Simulation summary

We ran r²SCAN+rVV10 on amorphous SiPAlOx (Si:P:Al = 69:21:10) (remark: a learned potential made the glass; this method failed its lab check; its conductivities tend to be low) and found that its Allen–Feldman thermal conductivity κAF at 300 K is 0.901 W/(m·K) and its 300 K thermal diffusivity is 0.525 mm²/s.
When amorphous tantalum titanium niobium oxide (Ti/(Ta+Ti+Nb) = 0.16, Nb/(Ta+Ti+Nb) = 0.07) is calculated with r²SCAN+rVV10 (remark: a learned potential made the glass; this method failed its lab check; its conductivities tend to be low), the Allen–Feldman thermal conductivity κAF at 300 K is 0.725 W/(m·K) and the 300 K thermal diffusivity is 0.324 mm²/s.
We ran r²SCAN+rVV10 on amorphous Ge20In8Se72 (remark: a learned potential made the glass; this method failed its lab check; its conductivities tend to be low) and found that its Allen–Feldman thermal conductivity κAF at 300 K is 0.143 W/(m·K) and its 300 K thermal diffusivity is 0.110 mm²/s.
We ran r²SCAN+rVV10 on amorphous Zn-In-O (cation ratio Zn:In = 78:22) (remark: a learned potential made the glass; this method failed its lab check; its conductivities tend to be low) and found that its Allen–Feldman thermal conductivity κAF at 300 K is 0.755 W/(m·K) and its 300 K thermal diffusivity is 0.285 mm²/s.
We ran r²SCAN+rVV10 on amorphous Ge–As–Te–S (40 at.% Ge, 13 at.% As, 16 at.% Te and 31 at.% S) (remark: a learned potential made the glass; this method failed its lab check; its conductivities tend to be low) and found that its Allen–Feldman thermal conductivity κAF at 300 K is 0.185 W/(m·K) and its 300 K thermal diffusivity is 0.129 mm²/s.
We ran r²SCAN+rVV10 on amorphous Zn-Sn-In-O (cation ratio Zn:Sn:In = 42:37:21) (remark: a learned potential made the glass; this method failed its lab check; its conductivities tend to be low) and found that its Allen–Feldman thermal conductivity κAF at 300 K is 0.801 W/(m·K) and its 300 K thermal diffusivity is 0.310 mm²/s.
When amorphous As25Se70S5 is calculated with r²SCAN+rVV10 (remark: a learned potential made the glass; this method failed its lab check; its conductivities tend to be low), the Allen–Feldman thermal conductivity κAF at 300 K is 0.139 W/(m·K) and the 300 K thermal diffusivity is 0.105 mm²/s.
We ran r²SCAN+rVV10 on amorphous Ge–Te–S (13 at.% Ge, 37 at.% Te and 50 at.% S) (remark: a learned potential made the glass; this method failed its lab check; its conductivities tend to be low) and found that its Allen–Feldman thermal conductivity κAF at 300 K is 0.130 W/(m·K) and its 300 K thermal diffusivity is 0.104 mm²/s.